First-principles data

| crystal | symmetry | case | method | remark | substitution energy [eV] |
|---|---|---|---|---|---|
| MgSc3Ru2 | P4/mmm | Ni_Ru center, 1 in 8 | TM | doubtful: it includes the strain energy of another functional's geometry | 0.2 |
| Ca5Ga3 | Fmmm | Na_Ca center (4-fold site), 1 in 20 | DFT-PBEsol | - | 0.7 |
| CrSbS3 (chromium antimony trisulfide) | Pnma | Br_S center (next to 2 Cr and 1 Sb), 1 in 24 | PET-OMat-S (machine-learned potential) | - | -0.1 |
| Ta3B4 | Immm | Br substituting for B (3-fold site), 1 in 20 | DFT-HSE06 | doubtful: it includes the strain energy of another functional's geometry | 11.6 |
| Ca2Mg3Ag | P63/mmc | Pb_Ag center, 1 in 6 | DFT-r2SCAN | - | -0.7 |
| BaSnO3 (barium stannate) | Imma | In_Sn center, 1 in 6 | DFT-PBEsol | - | 2.2 |
| Zr3Au3Cu2 | P-62m | Sc_Zr center, 1 in 9 | DFT-r2SCAN | - | -0.5 |
| Sb4Te3 | C2/m | As_Sb center (site 4 of 4), 1 in 24 | rev-vdW-DF2 | doubtful: it includes the strain energy of another functional's geometry | 0.4 |